First-principles data

ωB97M-V/SMD//B3LYP-D4 run on rupture of the Ge–H bond of the Ge model cluster GeH(GeH3)F–H by HF(aq), associative attack at 1 molar etchant, with 3 more water molecules included explicitly (remark: this method missed its lab check; the change with temperature is unreliable; ωB97M-V's barriers for Ge and SiGe are far above those from measured etch rates) finished: Gibbs energy of activation at 80 °C taken as the largest increase from the reactants or any preceding minimum = 135.7 kJ mol⁻¹, log10 k (Eyring, per bond, k in s⁻¹, 80 °C, 1 M etchant) = -7.2